Calculated properties

ruthenium aluminide [No. 221], substitutional platinum impurity at the aluminum site (PtAl) by r²SCAN + defect scattering theory (remark: not checked against measurements) → specific residual resistivity (dilute limit) 6.91 μΩ cm per at.%
Mo3Al [Pm-3n], interstitial H by LAK + defect scattering theory (remark: not checked against measurements) → specific residual resistivity (dilute limit) 1.59 μΩ cm per at.%